Calculations on Pt3PdTe8 (space group C2/m, #12) with DFT-HSE06 yield a calculated Eg of 0.00 eV.
With r²SCAN+rVV10, we obtain for Tl2HBr3 (space group C2/c, #15) an energy offset between the first and second valence bands of 0.23 eV.